r²SCAN predicts that LiTi<sub>7</sub>Al<sub>24</sub> [P4/mmm, No. 123] has an E<sub>f</sub> of -0.38 eV/atom.
r2SCAN+rVV10 gives W<sub>3</sub>Si<sub>4</sub> [I4/mmm, No. 139] a cell volume per atom of 13.7 Å³/atom.
Experiment gives PtO (P42/mmc) a density of 14.1 g/cm³ (tetragonal, 298 K). r²SCAN predicts that PtO (platinum(II) oxide) [P4<sub>2</sub>/mmc, No. 131] has a D<sub>calc</sub> of 13.60 g cm⁻³, a decomposition energy (negative if stable) of 103 meV per atom, an atomisation energy per atom of 4.63 eV/atom and a N(E<sub>F</sub>) of 0.13 per eV per atom.
r²SCAN predicts that the TbMgGa<sub>3</sub> (116) surface [I-4m2, No. 119] has a vacuum work function of 4.05 eV.
r²SCAN gives the SbB<sub>3</sub>O<sub>6</sub> (001) surface [C2, No. 5] an ionization potential (semilocal DFT) of 7.23 eV and an EA (semi-local DFT) of 2.67 eV.
r2SCAN+rVV10 gives the Sc<sub>2</sub>BiSe (10-14) surface [R-3m, No. 166] a vacuum work function of 3.59 eV.
HSE predicts that Ca<sub>8</sub>ZrTi<sub>7</sub>O<sub>24</sub> [I4/m, No. 87] has a computed VBM–CBM gap of 3.98 eV.
r2SCAN+rVV10 gives the (012) surface of Sc2Te3 [Fddd] an E<sub>surf</sub> of 0.59 J m-2.
GGA-PBEsol gives orthorhombic CaVO3 [Pnma] a shear modulus G of 106 GPa and a Young's modulus of 271 GPa.
r²SCAN predicts that BaPdSn3 [I4mm] has a shear modulus G of 28 GPa and a Young's modulus of 72 GPa.
the study of a defect (r2SCAN+rVV10, along one configuration coordinate) gives platinum at the silver position (Pt<sub>Ag</sub>) in Ag<sub>2</sub>CdSnSeS<sub>3</sub> [Cm, No. 8] a full width at half-maximum (FWHM) of the defect-related PL band at room temperature of 0.26 eV and a Huang–Rhys parameter S of the defect center of 11.5.
r²SCAN predicts that Ti<sub>3</sub>ReRh<sub>2</sub> [P4/mmm, No. 123] has a D<sub>calc</sub> of 10.01 g cm⁻³, a decomposition energy (negative if stable) of 6 meV per atom, an atomisation energy per atom of 6.18 eV/atom and a N(E<sub>F</sub>) of 0.58 per eV per atom.
r²SCAN predicts that Ca3Ir2O9 [R-3c] has a cell volume per atom of 11.9 Å³/atom.
r²SCAN predicts that YSbSe<sub>3</sub> [P2<sub>1</sub>/m, No. 11] has a D<sub>calc</sub> of 5.04 g cm⁻³, a decomposition energy (negative if stable) of 29 meV per atom and an atomisation energy per atom of 4.06 eV/atom.
Measurements on ZrO2 (ZrO2 type, 7-coordinated, P21/c) find a bulk modulus of 210 GPa. r²SCAN predicts that ferroelectric orthorhombic zirconium dioxide has a bulk elastic modulus of 205 GPa.
r²SCAN gives CaLaGa<sub>2</sub> [Amm2, No. 38] an E<sub>f</sub> of -0.62 eV/atom.
r²SCAN predicts that Ni<sub>6</sub>InTe<sub>2</sub> [I4mm, No. 107] (remark: the magnetic order is undecided) has a largest local moment of 0.26 μB, a net magnetization of 0.00 T, a modulus of the electron spin polarization P(E<sub>F</sub>) of 0.00 % and an energy gain of the FM state over the most stable alternative spin configuration of 0.0 meV per magnetic atom.
r²SCAN predicts that Pd<sub>2</sub>Al [Pnma, No. 62] has a magnetic moment of 0.00 μB per atom.
r²SCAN gives DyPdCu<sub>4</sub> [F-43m, No. 216] a shear modulus G of 50 GPa and a Young's modulus of 133 GPa.
the study of a defect (r2SCAN+rVV10, against HSE06's band edges) predicts that Ge on Sb's site in CdSnSbP [Cc] has a defect formation energy E<sub>f</sub> (E<sub>F</sub> at midgap, most favorable chemical potentials) of 0.68 eV.
HSE predicts that AgZn2InTe4 [I-42m] has an E<sub>f</sub> of -0.51 eV/atom.
HSE predicts that Na<sub>2</sub>SnSi<sub>3</sub>O<sub>9</sub> [P6<sub>3</sub>/m, No. 176] has an E<sub>f</sub> of -2.48 eV/atom.
DFT-LDA predicts that MgTi<sub>35</sub> [P-6m2, No. 187] has a cell volume per atom of 16.2 Å³/atom.
r²SCAN predicts that the beta-ThNi<sub>2</sub>P<sub>2</sub> (112) surface (no spin) has an E<sub>surf</sub> of 1.23 J m-2.